yttrium aluminum indium bromide Y2AlInBr8 (#2)
functional: rVV10
remark: without LO-TO splitting
highest zone-center phonon frequency: 206 cm⁻¹

Hf4PtRh intermetallic (#123)
functional: HISS
calculated band gap: 0.0 eV

VNi6Sn intermetallic (#123)
functional: PBEsol
density of states within about 0.2 eV of the Fermi level: 0.709 states/eV per atom
shear modulus (Hill average): 95.03 GPa
Young's modulus (Hill average): 247.9 GPa
elastic constant C11: 308.4 GPa
elastic constant C12: 163.0 GPa
elastic constant C13: 166.8 GPa

SrThCl6 (R-3), +2.25% shear strain between [11-20] and [0001]
functional: PBEsol
static dielectric constant: 8

hafnium zirconium tantalum nitride HfZrTaN3 (#15)
functional: AM05
formation energy: -1.8 eV per atom

layered LiRhO2
functional: HSE06
calculated smallest direct gap: 3.421 eV

TaFeCoPb intermetallic (#216)
functional: r2SCAN
calculated band gap: 0.0 eV

magnesium cadmium zinc oxide Mg2CdZnO4 (#115), at 4 GPa
functional: SCAN0
calculated band gap: 3.9 eV

copper indium gallium selenide Cu2InGaSe4 (#82)
functional: r2SCAN
formation energy: -0.5 eV per atom

BeCu2GeSe4 (#121)
functional: BLYP
density of states within about 0.4 eV of the Fermi level: 0.371 states/eV per atom

SrGeV2O8 (C2/m)
functional: mBEEF
calculated smallest direct gap: 3.676 eV

GaAlPSb (#115)
functional: PBEsol
hole mass (harmonic mean over directions): 0.149 m_e
shear modulus (Hill average): 37.21 GPa
Young's modulus (Hill average): 93.97 GPa
elastic constant C11: 123.8 GPa
elastic constant C12: 25.97 GPa